Simulation summary

The (111) surface of α′-Ag3In in Pm-3m (4.9 Å film) was studied in GGA-PBE, where its mean nearest-neighbour (NN) spacing equals 2.991 Å, its film thickness (nucleus to nucleus) equals 2.854 Å and its minimum distance between any two atoms equals 2.987 Å.

Within GGA-PBEsol, a (100)-oriented surface of orthorhombic BaCaZr₂O₆ in Imm2, #44 (11.7 Å thick film) is found to have a mean nearest-neighbour (NN) spacing of 2.101 Å, a film thickness (nucleus to nucleus) of 10.42 Å and a minimum distance between any two atoms of 1.918 Å.